Calculated properties

Formula, Space group, Case, Functional, Remark, Result
ordered ZnS0.8Te0.2(100) surface, No. 82, 13.0 Å slab, DFT-r2SCAN, -, electron affinity 3.84 eV
SrFeO6I(11-20) surface, No. 149, 10.4 Å slab, DFT-PBEsol, not the ground state; doubtful: two programs disagree under PBEsol, surface energy 0.45 J/m2
Zr2TiRh3(001) surface, No. 71, 7.3 Å slab, r2SCAN+SOC, doubtful: it includes the strain energy of another functional's geometry, surface energy 1.64 J/m2
SrMgZn2Ge2(11-20) surface, No. 164, 8.6 Å slab, HSE12s, -, electron affinity 3.18 eV